Simulation summary

* TaN(100) [Fm-3m] with a Mo3Ga(100) [Pm-3n] overlayer: r2SCAN+rVV10 ideal work of separation (W_sep) 3.27 J/m2, shortest nearest-neighbor distance across the interface 2.18 angstrom, Φ(Mo3Ga) − Φ(TaN) 0.803 eV
* ZnRh2O4(110) [Fd-3m] with a ScPdSb(110) [F-43m] overlayer: r2SCAN+rVV10 ideal work of separation (W_sep) 3.58 J/m2, shortest nearest-neighbor distance across the interface 2.01 angstrom, interface dipole potential -0.367 eV
* MgIn2S4(100) [Fd-3m]/Ba2HfS4(001) [I4/mmm] heterojunction: r2SCAN+rVV10 with HSE06 band edges valence band discontinuity ΔE_v (positive if higher in MgIn2S4) -1.25 eV, conduction band discontinuity ΔE_c (positive if higher in MgIn2S4) -0.148 eV
* PdSeS bilayer: r2SCAN+rVV10 normal stiffness per unit area 77.5 GPa/nm, in-plane interlayer spring constant per unit area (k_∥) 22.6 GPa/nm, interlayer gap between outermost atomic planes 2.39 angstrom
* GaGeTe(0001) [R-3m]/BaSe3(101) [P-42_1m] heterojunction, fit 2: r2SCAN+rVV10 with HSE06 band edges valence band discontinuity ΔE_v (positive if higher in GaGeTe) 0.523 eV, conduction band discontinuity ΔE_c (positive if higher in GaGeTe) -0.531 eV
* La2O3(0001) [P-3m1] with an InSe(0001) [P6_3/mmc] overlayer: r2SCAN+rVV10 ideal work of separation (W_sep) 0.405 J/m2, shortest nearest-neighbor distance across the interface 3.41 angstrom, interface dipole potential -0.173 eV
* CaF2(111) [Fm-3m] with an AlTaO4(010) [Pbcn] overlayer: r2SCAN+rVV10 ideal work of separation (W_sep) 0.866 J/m2, shortest nearest-neighbor distance across the interface 1.82 angstrom, interface dipole potential 1.29 eV
* Ta3N5(001) [Cmcm] with a KTbS2(0001) [R-3m] overlayer: r2SCAN+rVV10 ideal work of separation (W_sep) 0.706 J/m2, shortest nearest-neighbor distance across the interface 2.64 angstrom, interface dipole potential -2.99 eV
* ZnO(11-20) [P6_3mc] with a NbAs(001) [I4_1md] overlayer: r2SCAN+rVV10 with HSE06 band edges (remark: this method failed a lab check: a barrier's change between two metals on one substrate) n-SBH -0.0314 eV, p-SBH 2.55 eV
* Fm-3m Cu(100) on P6/mmm Li3N(10-10), fit 2: r2SCAN+rVV10 with HSE06 band edges (remark: this method failed a lab check: a barrier's change between two metals on one substrate) n-SBH 1.18 eV, p-SBH 0.824 eV
* ZnS(110) [F-43m] with an YB12(110) [Fm-3m] overlayer: r2SCAN+rVV10 with HSE06 band edges (remark: this method failed a lab check: a barrier's change between two metals on one substrate) n-SBH 0.534 eV, p-SBH 2.87 eV
* In0.375Al0.5Ga0.125As/In0.375Ga0.625As0.8125Sb0.1875 on InP(001): HSE06 + spin-orbit coupling conduction band discontinuity ΔE_c (positive if higher in In0.375Ga0.625As0.8125Sb0.1875) -0.437 eV, valence band discontinuity ΔE_v (positive if higher in In0.375Al0.5Ga0.125As) -0.433 eV, calculated bandgap of In0.375Al0.5Ga0.125As 1.38 eV, calculated bandgap of In0.375Ga0.625As0.8125Sb0.1875 0.505 eV
* Ni3Ti deposited on a-HfO2: r2SCAN with HSE06 band edges (remark: a learned potential made the glass; doubtful) p-SBH 3.78 eV
* W(100) [Im-3m] with a WP2(010) [Cmc2_1] overlayer: r2SCAN+rVV10 ideal work of separation (W_sep) 4.64 J/m2, shortest nearest-neighbor distance across the interface 2.40 angstrom, Φ(WP2) − Φ(W) 0.837 eV
* AlP(100) [F-43m] with a ThN(100) [Fm-3m] overlayer: r2SCAN+rVV10 shortest nearest-neighbor distance across the interface 1.95 angstrom, interface dipole potential -1.93 eV
* NdPt2(111) [Fd-3m] with a Mg(10-10) [P6_3/mmc] overlayer, fit 4: r2SCAN+rVV10 ideal work of separation (W_sep) 2.65 J/m2, shortest nearest-neighbor distance across the interface 2.56 angstrom, Φ(Mg) − Φ(NdPt2) -0.361 eV
* R-3c Fe2O3(0001) on F-43m InP(111)A, fit 2: r2SCAN+rVV10 with HSE06 band edges valence band discontinuity ΔE_v (positive if higher in Fe2O3) -1.77 eV, conduction band discontinuity ΔE_c (positive if higher in Fe2O3) 0.288 eV
* P63/mmc Re(0001) on P21/c As2Se3(010): r2SCAN+rVV10 shortest nearest-neighbor distance across the interface 2.43 angstrom, interface dipole potential 0.183 eV
* YTaO4(010) [P2/c] with a Xe(111) [Fm-3m] overlayer: r2SCAN+rVV10 ideal work of separation (W_sep) 0.200 J/m2, shortest nearest-neighbor distance across the interface 3.54 angstrom, interface dipole potential -0.239 eV
* TiSb2(112) [I4/mcm] with a Pt3Si(110) [C2/m] overlayer: r2SCAN+rVV10 ideal work of separation (W_sep) 2.56 J/m2, shortest nearest-neighbor distance across the interface 2.61 angstrom, Φ(Pt3Si) − Φ(TiSb2) 0.979 eV
* radium lutetium oxide Ra3Lu4O9 (R-3m, no. 166): r2SCAN ρ 9.52 g/cm^3, E_compound − E_competing phases -38 meV/atom, cohesive energy (E_coh) 6.38 eV per atom
* CaF2(111) [Fm-3m] with a GeSe(100) [Pnma] overlayer: r2SCAN+rVV10 ideal work of separation (W_sep) 0.279 J/m2, shortest nearest-neighbor distance across the interface 2.82 angstrom, interface dipole potential 0.0791 eV
* CaF2(111) [Fm-3m] with a La2O3(0001) [P-3m1] overlayer: r2SCAN+rVV10 ideal work of separation (W_sep) 1.34 J/m2, shortest nearest-neighbor distance across the interface 2.47 angstrom, interface dipole potential -0.500 eV
* P42/mnm TaO2(110) on Fm-3m GeTe(111): r2SCAN+rVV10 shortest nearest-neighbor distance across the interface 2.69 angstrom, interface dipole potential -0.820 eV